Relaxed structures from a DFT study of these cases:
- a C vacancy with added 2 H near the interface of SiO2 on the polar faces of 4H-SiC
- a C vacancy near the interface of SiO2 on the polar faces of 4H-SiC

They can include metastable forms and reference structures, such as a clean host or a free molecule. Learned potentials proposed many of the starting structures, and made any amorphous part.

A periodic cell (C90H10O63Si120, charge +1, net moment 1 μB), relaxed in HSE06:
283
Lattice="11.0972 0 0 -0.4268 11.089 0 -0.8096 0.6209 25.9901" pbc="T T T"
C 4.065 4.638 0.505
C 4.938 1.638 0.648
C 3.174 7.628 0.628
C 7.97 1.048 0.73
C 0.974 5.303 0.724
C 6.162 6.868 0.701
C 8.28 9.033 0.703
C 10.857 0.114 0.768
C 1.892 2.384 0.761
C 10.019 3.054 0.793
C 7.039 3.895 0.775
C 9.19 6.072 0.804
C 0.188 8.293 0.807
C 5.311 9.82 0.782
C 2.323 10.563 0.76
Si 3.632 2.902 1.228
Si 2.757 5.856 1.166
Si 6.603 2.179 1.342
Si 5.742 5.135 1.286
Si 7.859 7.325 1.346
Si 4.882 8.089 1.327
Si 1.9 8.821 1.34
Si 7.041 10.329 1.264
Si 1.464 0.663 1.378
Si 0.612 3.581 1.382
Si 8.744 4.325 1.383
Si -0.22 6.588 1.435
Si 9.987 9.502 1.376
Si 4.039 11.046 1.355
Si 9.641 1.365 1.493
C 2.757 5.848 3.121
C 6.604 2.156 3.229
C 3.626 2.902 3.156
C 5.735 5.118 3.188
C 7.882 7.324 3.232
C 4.885 8.075 3.213
C 1.91 8.808 3.23
C 7.042 10.315 3.186
C 4.041 11.038 3.236
C 1.475 0.67 3.259
C 9.614 1.388 3.327
C 0.626 3.611 3.262
C 8.745 4.366 3.255
C -0.214 6.576 3.29
C 10.006 9.524 3.26
Si 6.179 0.43 3.841
Si 3.191 1.182 3.84
Si 5.317 3.395 3.821
Si 2.348 4.131 3.807
Si 7.445 5.599 3.843
Si 4.454 6.346 3.813
Si 1.505 7.075 3.844
Si 6.598 8.576 3.826
Si 0.22 1.897 3.913
Si 8.317 2.64 3.863
Si 10.455 4.848 3.883
Si 9.588 7.807 3.883
Si 3.612 9.307 3.85
Si 0.625 10.029 3.874
Si 8.732 10.753 3.891
C 6.178 0.422 5.734
C 3.19 1.176 5.747
C 8.328 2.643 5.735
C 5.324 3.39 5.72
C 2.35 4.133 5.721
C 7.451 5.601 5.74
C 4.46 6.349 5.723
C 1.502 7.076 5.744
C 6.595 8.57 5.732
C 3.611 9.301 5.746
C 0.213 1.899 5.792
C 10.457 4.854 5.765
C 9.591 7.81 5.769
C 0.628 10.032 5.774
C 8.729 10.758 5.777
Si 6.622 2.154 6.303
Si 3.619 2.903 6.345
Si 5.737 5.118 6.343
Si 4.041 11.02 6.348
Si 1.491 0.67 6.395
Si 9.59 1.4 6.369
Si 0.652 3.63 6.371
Si 8.743 4.368 6.352
Si 2.771 5.848 6.373
Si -0.207 6.582 6.362
Si 7.87 7.333 6.353
Si 4.89 8.072 6.361
Si 1.912 8.799 6.379
Si 10.015 9.535 6.392
Si 7.018 10.283 6.383
C 6.641 2.155 8.161
C 8.75 4.367 8.237
C 5.733 5.121 8.236
C -0.203 6.585 8.242
C 7.864 7.341 8.235
C 1.488 0.672 8.297
C 9.586 1.397 8.25
C 3.627 2.893 8.254
C 0.665 3.626 8.258
C 2.769 5.839 8.28
C 4.886 8.074 8.268
C 1.911 8.797 8.277
C 10.012 9.541 8.282
C 7.009 10.292 8.287
C 4.034 11.015 8.253
Si 4.95 1.662 8.715
Si 10.055 3.11 8.837
Si 7.012 3.874 8.796
Si 9.169 6.125 8.814
Si 7.877 0.935 8.886
Si 1.937 2.398 8.918
Si 4.045 4.605 8.905
Si 1.06 5.347 8.905
Si 6.165 6.842 8.88
Si 3.189 7.565 8.912
Si 0.197 8.303 8.895
Si 8.293 9.057 8.897
Si 5.301 9.798 8.915
Si 2.332 10.52 8.908
Si -0.663 11.271 8.901
H 5.253 1.767 10.191
C 10.063 3.095 10.704
C 6.999 3.892 10.656
C 9.158 6.134 10.666
C 7.825 0.956 10.814
C 1.954 2.393 10.839
C 4.048 4.588 10.825
C 1.05 5.337 10.819
C 6.153 6.848 10.783
C 3.182 7.557 10.825
C 0.166 8.285 10.789
C 8.268 9.066 10.795
C 5.267 9.828 10.836
C 2.269 10.478 10.805
C -0.69 11.282 10.798
Si 8.754 4.375 11.085
Si 1.451 0.665 11.419
Si 5.771 5.109 11.39
Si -0.269 6.557 11.397
Si 7.872 7.312 11.385
Si 1.856 8.759 11.429
Si 9.993 9.544 11.395
Si 6.99 10.303 11.447
H 4.294 1.321 11.516
Si 9.573 1.439 11.457
Si 6.698 2.288 11.509
Si 0.611 3.621 11.464
Si 2.752 5.835 11.466
Si 4.88 8.061 11.477
Si 3.551 2.975 11.646
Si 3.886 10.844 11.613
C 8.726 4.328 12.81
C 1.465 0.668 13.274
C 5.809 5.074 13.268
C -0.3 6.523 13.296
C 7.888 7.265 13.277
C 1.857 8.777 13.306
C 10 9.554 13.261
C 7.001 10.278 13.329
C 9.568 1.447 13.427
C 6.602 2.17 13.405
C 0.552 3.617 13.412
C 2.771 5.845 13.368
C 4.902 8.043 13.415
C 3.559 2.923 13.546
C 3.984 10.921 13.492
Si 10.182 4.788 13.843
Si 7.631 5.434 13.79
Si 9.581 7.809 13.847
Si 8.357 2.88 13.893
Si 4.543 6.287 13.933
Si 1.4 7.056 13.91
Si 0.598 10.033 13.896
Si 8.714 10.767 13.933
Si 6.153 0.406 13.99
Si 3.134 1.124 14.013
Si 0.209 1.863 14.002
Si 5.344 3.421 13.994
Si 6.651 8.517 13.964
Si 2.21 4.203 14.089
Si 3.527 9.167 14.09
C 8.716 4.412 15.132
H 1.246 7.116 15.358
O 9.524 7.938 15.473
O 0.644 10.205 15.535
O 6.054 0.457 15.596
O 2.918 1.017 15.631
O 5.533 3.642 15.611
O 4.775 6.152 15.556
O 6.979 8.556 15.587
O 8.72 10.504 15.558
O 0.402 1.647 15.655
O 1.923 4.499 15.685
O 3.286 8.884 15.687
Si 8.474 8.995 16.134
Si 1.49 0.529 16.247
H 8.699 4.451 16.217
Si 5.164 4.916 16.544
H 10.385 1.803 17.105
Si 2.361 5.121 17.129
O 2.405 6.732 17.13
Si 6.207 0.746 17.169
Si 3.045 8.221 17.164
O 7.443 1.764 17.336
O 3.844 4.547 17.391
O 6.233 5.295 17.68
O 8.733 8.938 17.697
O 4.874 1.463 17.755
O 4.509 8.168 17.824
O 1.188 11.481 17.839
O 6.038 10.391 17.864
O 10.007 1.56 17.957
O 2.054 9.092 18.093
Si 8.593 2.162 18.399
O 1.478 4.563 18.354
O 8.688 3.785 18.507
O 8.928 6.479 18.717
Si 5.553 9.062 18.66
Si 8.371 7.985 18.95
Si 1.454 10.317 18.967
O 6.761 8.069 19.053
Si 4.538 2.213 19.158
O 2.976 2.592 19.288
Si 5.859 5.039 19.28
O 5.462 3.485 19.42
Si 8.681 5.072 19.494
Si 1.869 3.689 19.678
O 0.044 10.019 19.672
O 8.164 1.463 19.79
H 4.807 5.93 19.759
O 4.839 9.554 20.003
O 7.209 5.225 20.149
O 0.519 2.984 20.219
O 2.493 10.663 20.177
O 4.951 1.157 20.295
O 9.027 8.597 20.274
O 9.782 4.844 20.642
Si 4.042 10.765 20.688
Si 10.07 9.689 20.834
O 2.427 4.645 20.888
Si 8.661 1.167 21.292
Si -0.525 3.595 21.308
O 9.232 10.98 21.325
O 9.522 2.466 21.749
O 1.057 6.7 21.761
O -0.248 9.015 22.081
O 7.337 0.936 22.21
Si 1.648 5.247 22.182
O 4.508 10.679 22.235
O 0.403 4.226 22.498
Si 0.198 7.635 22.763
Si 5.618 11.527 23.072
O 9.977 6.789 23.215
O 2.531 5.503 23.514
O 5.225 1.573 23.845
O 1.15 7.923 24.047
O 8.833 4.466 24.122
O 4.119 3.705 24.231
O 9.769 2.037 24.333
O 5.079 5.998 24.317
O 3.939 8.189 24.277
O 6.682 8.251 24.291
O 2.387 10.121 24.342
O 8.713 10.383 24.348
O 6.165 10.655 24.304
O 0.003 11.248 24.342
O 2.626 1.589 24.375
Si 9.596 5.88 24.484
Si 3.683 5.18 24.607
Si 4.078 2.21 24.753
Si 5.322 7.52 24.822
Si 2.444 8.567 24.767
Si 7.319 9.677 24.838
Si 1.502 11.326 24.907
Si 9.637 11.631 24.895
Si 8.803 3.125 25.058
O 7.456 2.145 25.346
O -0.095 5.668 25.305
O 8.564 6.773 25.365
H 0.998 3.012 25.657
H 6.259 4.505 25.671
H -0.643 8.868 25.703
H 4.471 10.451 25.679

A periodic cell (C90H10O63Si120, charge +1, net moment 1 μB), relaxed in HSE06:
283
Lattice="11.0972 0 0 -0.4268 11.089 0 -0.8096 0.6209 25.9901" pbc="T T T"
C 4.07 4.631 0.507
C 4.942 1.632 0.648
C 3.179 7.621 0.628
C 7.976 1.042 0.727
C 0.98 5.296 0.724
C 6.167 6.86 0.7
C 8.286 9.025 0.7
C 10.863 0.107 0.766
C 1.897 2.377 0.762
C 10.025 3.047 0.792
C 7.044 3.888 0.775
C 9.196 6.065 0.804
C 0.194 8.284 0.806
C 5.316 9.812 0.78
C 2.328 10.556 0.759
Si 3.637 2.895 1.229
Si 2.762 5.849 1.167
Si 6.608 2.172 1.34
Si 5.747 5.127 1.287
Si 7.865 7.317 1.344
Si 4.887 8.081 1.326
Si 1.905 8.814 1.34
Si 7.047 10.321 1.261
Si 1.47 0.656 1.377
Si 0.617 3.575 1.383
Si 8.749 4.318 1.383
Si -0.214 6.58 1.436
Si 9.993 9.494 1.374
Si 4.044 11.039 1.354
Si 9.647 1.358 1.491
C 2.762 5.841 3.123
C 6.61 2.148 3.228
C 3.631 2.895 3.157
C 5.74 5.109 3.189
C 7.888 7.315 3.231
C 4.89 8.066 3.212
C 1.915 8.8 3.23
C 7.049 10.306 3.182
C 4.047 11.03 3.234
C 1.481 0.662 3.258
C 9.62 1.381 3.325
C 0.63 3.605 3.263
C 8.749 4.358 3.255
C -0.209 6.568 3.292
C 10.013 9.516 3.258
Si 6.187 0.421 3.836
Si 3.197 1.174 3.84
Si 5.322 3.385 3.822
Si 2.351 4.125 3.809
Si 7.449 5.59 3.844
Si 4.459 6.336 3.814
Si 1.509 7.069 3.847
Si 6.604 8.566 3.823
Si 3.618 9.298 3.848
Si 0.226 1.891 3.912
Si 8.322 2.632 3.862
Si 10.457 4.841 3.885
Si 9.593 7.8 3.882
Si 0.631 10.022 3.873
Si 8.739 10.745 3.887
C 6.189 0.41 5.727
C 3.199 1.168 5.746
C 8.333 2.634 5.735
C 5.327 3.377 5.724
C 2.352 4.127 5.723
C 7.452 5.59 5.742
C 4.464 6.337 5.725
C 1.506 7.072 5.749
C 6.601 8.559 5.727
C 3.619 9.29 5.743
C 0.221 1.893 5.79
C 10.456 4.848 5.769
C 9.595 7.804 5.768
C 0.635 10.027 5.774
C 8.738 10.75 5.772
Si 6.629 2.139 6.3
Si 3.619 2.895 6.349
Si 5.739 5.105 6.348
Si 4.053 11.01 6.34
Si 1.499 0.665 6.394
Si 9.599 1.391 6.365
Si 0.652 3.627 6.371
Si 8.741 4.359 6.357
Si 2.774 5.841 6.377
Si -0.205 6.577 6.364
Si 7.874 7.323 6.352
Si 4.897 8.06 6.358
Si 1.921 8.797 6.382
Si 10.022 9.528 6.389
Si 7.029 10.271 6.375
C 9.6 1.387 8.244
C 6.648 2.131 8.159
C 8.74 4.354 8.246
C 5.73 5.101 8.245
C -0.203 6.584 8.246
C 7.867 7.327 8.232
C 4.056 11.003 8.239
C 1.499 0.671 8.296
C 3.62 2.886 8.259
C 0.657 3.627 8.256
C 2.768 5.836 8.285
C 4.896 8.058 8.263
C 1.924 8.805 8.284
C 10.022 9.534 8.278
C 7.026 10.273 8.277
Si 4.949 1.656 8.705
Si 10.049 3.104 8.837
Si 6.999 3.843 8.807
Si 9.169 6.113 8.816
Si 7.898 0.911 8.874
Si 1.919 2.404 8.922
Si 4.036 4.595 8.918
Si 1.056 5.347 8.907
Si 6.17 6.822 8.882
Si 3.197 7.563 8.912
Si 0.21 8.304 8.895
Si 8.307 9.038 8.894
Si 5.322 9.779 8.903
Si 2.361 10.536 8.905
Si -0.647 11.262 8.899
H 5.246 1.641 10.176
C 10.027 3.089 10.702
C 6.931 3.782 10.677
C 9.15 6.106 10.667
C 7.91 0.888 10.799
C 1.85 2.429 10.839
C 4.015 4.584 10.842
C 1.037 5.347 10.82
C 6.16 6.802 10.784
C 3.193 7.567 10.824
C 0.204 8.305 10.788
C 8.3 9.029 10.792
C 5.324 9.771 10.82
C 2.383 10.575 10.81
C -0.652 11.265 10.796
Si 8.709 4.338 11.084
Si 1.474 0.687 11.421
Si 5.749 5.064 11.399
Si -0.267 6.566 11.395
Si 7.876 7.285 11.385
Si 1.907 8.808 11.426
Si 10.015 9.538 11.394
Si 7.035 10.257 11.44
Si 9.611 1.417 11.453
Si 6.74 2.113 11.513
Si 0.554 3.64 11.464
Si 2.739 5.851 11.469
Si 4.899 8.034 11.473
H 4.299 1.77 11.553
Si 4.053 10.881 11.609
Si 3.414 2.998 11.663
C 8.705 4.333 12.809
C 1.465 0.685 13.275
C 5.793 5.075 13.273
C -0.305 6.536 13.294
C 7.884 7.264 13.279
C 1.866 8.806 13.297
C 10.005 9.558 13.261
C 7.009 10.275 13.325
C 9.566 1.45 13.428
C 6.585 2.167 13.398
C 0.527 3.635 13.417
C 2.755 5.867 13.374
C 4.904 8.052 13.412
C 4.003 10.968 13.477
C 3.508 2.97 13.584
Si 10.164 4.801 13.841
Si 7.613 5.436 13.793
Si 9.577 7.816 13.847
Si 8.347 2.887 13.888
Si 4.531 6.296 13.934
Si 1.395 7.085 13.904
Si 0.6 10.05 13.893
Si 8.719 10.768 13.934
Si 6.165 0.412 13.997
Si 3.129 1.155 14.014
Si 0.205 1.878 14.004
Si 5.316 3.429 13.994
Si 6.652 8.518 13.965
Si 2.178 4.234 14.112
Si 3.533 9.192 14.076
C 8.7 4.42 15.131
H 1.238 7.17 15.351
O 9.521 7.942 15.474
O 0.639 10.215 15.534
O 6.078 0.443 15.604
O 2.928 1.005 15.631
O 5.529 3.637 15.61
O 4.771 6.155 15.554
O 6.978 8.559 15.589
O 8.721 10.506 15.559
O 0.413 1.661 15.656
O 1.862 4.547 15.699
O 3.298 8.913 15.675
Si 8.472 8.998 16.136
Si 1.493 0.536 16.246
H 8.687 4.457 16.216
Si 5.152 4.914 16.539
H 10.394 1.819 17.108
Si 2.346 5.149 17.135
O 2.413 6.76 17.128
Si 6.215 0.752 17.175
Si 3.056 8.247 17.153
O 7.446 1.777 17.339
O 3.823 4.547 17.371
O 6.22 5.294 17.677
O 8.73 8.941 17.699
O 4.878 1.47 17.75
O 4.521 8.188 17.809
O 1.184 11.494 17.84
O 6.051 10.406 17.885
O 10.011 1.569 17.956
O 2.069 9.116 18.086
Si 8.598 2.17 18.401
O 1.479 4.598 18.375
O 8.691 3.792 18.511
O 8.926 6.485 18.722
Si 5.557 9.072 18.665
Si 8.37 7.991 18.954
Si 1.455 10.329 18.966
O 6.76 8.076 19.063
Si 4.532 2.218 19.152
O 2.969 2.6 19.277
Si 5.851 5.045 19.278
O 5.45 3.493 19.421
Si 8.677 5.078 19.499
Si 1.871 3.701 19.682
O 0.045 10.018 19.667
O 8.17 1.467 19.791
H 4.801 5.939 19.754
O 4.826 9.555 20.003
O 7.202 5.229 20.146
O 0.518 2.997 20.218
O 2.486 10.675 20.183
O 4.946 1.163 20.289
O 9.027 8.602 20.277
O 9.774 4.852 20.652
Si 4.037 10.772 20.688
Si 10.075 9.692 20.834
O 2.437 4.64 20.901
Si 8.667 1.17 21.293
Si -0.527 3.603 21.311
O 9.241 10.985 21.326
O 9.524 2.47 21.752
O 1.063 6.699 21.762
O -0.243 9.014 22.078
O 7.341 0.936 22.209
Si 1.653 5.247 22.189
O 4.509 10.686 22.233
O 0.403 4.229 22.502
Si 0.202 7.635 22.763
Si 5.624 11.527 23.072
O 9.982 6.788 23.216
O 2.532 5.504 23.521
O 5.234 1.571 23.85
O 1.152 7.922 24.047
O 8.841 4.461 24.121
O 4.116 3.7 24.23
O 9.776 2.031 24.332
O 5.084 5.99 24.318
O 3.944 8.181 24.276
O 6.686 8.243 24.289
O 2.395 10.115 24.342
O 8.718 10.377 24.346
O 6.171 10.647 24.299
O 0.009 11.24 24.34
O 2.631 1.581 24.374
Si 9.602 5.875 24.483
Si 3.686 5.174 24.61
Si 4.082 2.205 24.754
Si 5.327 7.512 24.822
Si 2.449 8.561 24.767
Si 7.324 9.669 24.835
Si 1.508 11.318 24.906
Si 9.643 11.624 24.893
Si 8.811 3.119 25.056
O 7.463 2.138 25.345
O -0.089 5.664 25.305
O 8.569 6.767 25.365
H 1.004 3.007 25.658
H 6.264 4.499 25.67
H -0.636 8.858 25.702
H 4.475 10.442 25.678

A periodic cell (C90H10O63Si120), relaxed in HSE06:
283
Lattice="11.0972 0 0 -0.4268 11.089 0 -0.8096 0.6209 25.9901" pbc="T T T"
C 4.067 4.638 0.501
C 4.94 1.638 0.645
C 3.175 7.628 0.625
C 7.973 1.048 0.728
C 0.976 5.302 0.723
C 6.164 6.867 0.697
C 8.282 9.033 0.702
C 10.859 0.113 0.767
C 1.893 2.383 0.758
C 10.021 3.054 0.791
C 7.041 3.894 0.772
C 9.192 6.071 0.803
C 0.189 8.292 0.804
C 5.313 9.82 0.778
C 2.324 10.563 0.758
Si 3.634 2.901 1.228
Si 2.759 5.856 1.167
Si 6.606 2.179 1.343
Si 5.745 5.134 1.286
Si 7.862 7.325 1.348
Si 4.885 8.089 1.326
Si 1.901 8.821 1.34
Si 7.043 10.329 1.268
Si 1.466 0.664 1.38
Si 0.614 3.58 1.385
Si 8.746 4.325 1.385
Si -0.219 6.587 1.437
Si 9.989 9.502 1.379
Si 4.041 11.046 1.356
Si 9.643 1.365 1.496
C 2.759 5.848 3.116
C 6.607 2.155 3.225
C 3.628 2.903 3.151
C 5.739 5.119 3.183
C 7.885 7.324 3.23
C 4.888 8.074 3.207
C 1.91 8.807 3.225
C 7.045 10.314 3.184
C 4.042 11.037 3.232
C 1.476 0.67 3.257
C 9.615 1.387 3.327
C 0.627 3.61 3.259
C 8.747 4.365 3.253
C -0.213 6.575 3.288
C 10.008 9.524 3.26
Si 6.181 0.43 3.843
Si 3.192 1.182 3.842
Si 5.32 3.395 3.82
Si 2.347 4.132 3.807
Si 7.448 5.599 3.847
Si 4.457 6.345 3.813
Si 1.505 7.074 3.845
Si 6.6 8.575 3.83
Si 3.613 9.303 3.848
Si 0.221 1.897 3.92
Si 8.318 2.639 3.868
Si 10.456 4.846 3.888
Si 9.59 7.807 3.887
Si 0.627 10.029 3.878
Si 8.734 10.753 3.897
C 6.179 0.421 5.731
C 3.192 1.177 5.74
C 8.328 2.643 5.735
C 5.326 3.391 5.711
C 2.349 4.135 5.711
C 7.456 5.601 5.738
C 4.463 6.346 5.717
C 1.502 7.074 5.738
C 6.597 8.571 5.731
C 3.611 9.293 5.734
C 0.212 1.898 5.796
C 10.459 4.851 5.766
C 9.595 7.811 5.769
C 0.63 10.033 5.772
C 8.73 10.759 5.779
Si 6.621 2.155 6.308
Si 3.619 2.909 6.34
Si 5.741 5.117 6.346
Si 4.038 11.01 6.342
Si 1.494 0.671 6.404
Si 9.587 1.4 6.384
Si 0.656 3.629 6.381
Si 8.745 4.366 6.362
Si 2.772 5.847 6.373
Si -0.205 6.58 6.367
Si 7.874 7.334 6.359
Si 4.891 8.068 6.362
Si 1.914 8.796 6.381
Si 10.018 9.537 6.399
Si 7.018 10.285 6.392
C 6.631 2.159 8.159
C 3.629 2.907 8.226
C 8.752 4.364 8.24
C 5.741 5.124 8.229
C -0.2 6.582 8.242
C 7.871 7.345 8.236
C 4.028 10.996 8.225
C 1.493 0.674 8.299
C 9.576 1.397 8.262
C 0.674 3.621 8.264
C 2.772 5.84 8.27
C 4.889 8.069 8.261
C 1.911 8.792 8.27
C 10.017 9.544 8.284
C 7.007 10.295 8.29
Si 4.927 1.649 8.682
Si 10.062 3.108 8.849
Si 7.009 3.873 8.814
Si 9.173 6.122 8.822
Si 7.853 0.946 8.915
Si 1.964 2.398 8.933
Si 4.055 4.614 8.909
Si 1.068 5.344 8.909
Si 6.172 6.842 8.883
Si 3.191 7.563 8.914
Si 0.199 8.301 8.899
Si 8.296 9.064 8.904
Si 5.299 9.791 8.916
Si 2.333 10.512 8.91
Si -0.661 11.278 8.913
H 5.103 1.671 10.129
C 10.095 3.094 10.711
C 7.016 3.906 10.665
C 9.168 6.133 10.67
C 7.749 0.995 10.837
C 2.068 2.392 10.847
C 4.065 4.655 10.813
C 1.066 5.335 10.818
C 6.176 6.858 10.782
C 3.185 7.564 10.822
C 0.167 8.279 10.789
C 8.278 9.084 10.797
C 5.278 9.785 10.832
C 2.262 10.452 10.802
C -0.687 11.301 10.804
Si 8.764 4.366 11.092
Si 1.488 0.68 11.414
H 4.413 1.146 11.439
Si 5.792 5.129 11.386
Si -0.258 6.549 11.396
Si 7.889 7.322 11.384
Si 1.857 8.752 11.426
Si 10.005 9.556 11.394
Si 6.981 10.32 11.445
Si 9.539 1.453 11.46
Si 0.678 3.602 11.461
Si 2.771 5.841 11.457
Si 4.893 8.048 11.47
Si 6.486 2.351 11.555
Si 3.816 2.974 11.631
Si 3.899 10.785 11.613
C 8.747 4.324 12.817
C 1.487 0.668 13.272
C 5.83 5.073 13.278
C -0.283 6.52 13.295
C 7.906 7.269 13.276
C 1.869 8.77 13.306
C 10.015 9.556 13.263
C 7.012 10.278 13.332
C 9.582 1.449 13.43
C 0.583 3.612 13.409
C 2.789 5.842 13.365
C 4.916 8.037 13.414
C 6.636 2.178 13.471
C 3.998 10.899 13.507
C 3.601 2.925 13.562
Si 10.207 4.782 13.838
Si 7.654 5.433 13.791
Si 9.6 7.809 13.842
Si 8.371 2.877 13.902
Si 4.558 6.282 13.932
Si 1.418 7.047 13.905
Si 0.617 10.034 13.889
Si 8.726 10.771 13.929
Si 6.166 0.409 14
Si 3.163 1.129 14.002
Si 0.228 1.862 13.99
Si 5.37 3.418 14.033
Si 6.663 8.517 13.957
Si 2.25 4.186 14.074
Si 3.541 9.162 14.093
C 8.751 4.417 15.136
H 1.261 7.106 15.354
O 9.54 7.938 15.473
O 0.662 10.202 15.533
O 6.056 0.413 15.615
O 2.936 1.019 15.628
O 4.772 6.164 15.566
O 6.989 8.55 15.586
O 8.73 10.502 15.558
O 0.412 1.643 15.652
O 5.564 3.668 15.652
O 1.954 4.495 15.68
O 3.295 8.868 15.693
Si 8.483 8.991 16.123
Si 1.508 0.531 16.232
H 8.741 4.469 16.221
Si 5.173 4.942 16.561
H 10.391 1.788 17.087
Si 2.37 5.117 17.121
Si 6.212 0.735 17.172
O 2.4 6.73 17.151
Si 3.05 8.214 17.165
O 7.449 1.753 17.337
O 3.857 4.566 17.418
O 6.232 5.33 17.709
O 8.732 8.933 17.692
O 4.884 1.465 17.759
O 4.511 8.163 17.839
O 1.198 11.483 17.831
O 6.04 10.394 17.898
O 10.02 1.576 17.953
O 2.064 9.091 18.1
O 1.481 4.55 18.345
Si 8.6 2.16 18.391
O 8.68 3.783 18.514
O 8.929 6.478 18.724
Si 5.553 9.056 18.673
Si 8.373 7.985 18.946
Si 1.463 10.323 18.957
O 6.765 8.07 19.072
Si 4.55 2.215 19.158
O 2.988 2.59 19.297
Si 5.86 5.046 19.299
O 5.472 3.488 19.43
Si 8.68 5.07 19.498
Si 1.876 3.687 19.67
O 0.054 10.028 19.672
O 8.178 1.46 19.787
H 4.81 5.926 19.804
O 4.836 9.542 20.021
O 0.529 2.979 20.22
O 7.214 5.225 20.168
O 2.497 10.674 20.175
O 4.965 1.156 20.294
O 9.039 8.597 20.268
O 9.789 4.841 20.64
Si 4.045 10.767 20.687
Si 10.079 9.691 20.828
O 2.429 4.647 20.882
Si 8.669 1.166 21.288
Si -0.518 3.593 21.305
O 9.239 10.977 21.327
O 9.53 2.463 21.75
O 1.058 6.698 21.759
O -0.243 9.014 22.078
O 7.343 0.938 22.207
Si 1.652 5.247 22.177
O 4.507 10.687 22.238
O 0.408 4.224 22.496
Si 0.2 7.635 22.761
Si 5.623 11.532 23.07
O 9.979 6.789 23.214
O 2.535 5.504 23.508
O 5.233 1.58 23.844
O 1.153 7.921 24.044
O 8.837 4.464 24.119
O 4.117 3.706 24.228
O 9.773 2.037 24.333
O 5.081 5.999 24.312
O 3.94 8.189 24.274
O 6.682 8.254 24.287
O 2.385 10.119 24.338
O 8.715 10.384 24.346
O 6.17 10.657 24.3
O 0.006 11.25 24.34
O 2.633 1.585 24.37
Si 9.597 5.879 24.483
Si 3.684 5.181 24.606
Si 4.082 2.211 24.753
Si 5.324 7.52 24.822
Si 2.446 8.566 24.767
Si 7.321 9.678 24.839
Si 1.505 11.325 24.907
Si 9.64 11.632 24.896
Si 8.807 3.124 25.059
O 7.46 2.143 25.344
O -0.093 5.671 25.303
O 8.561 6.77 25.362
H 0.999 3.012 25.655
H 6.264 4.504 25.668
H -0.645 8.867 25.7
H 4.475 10.452 25.676
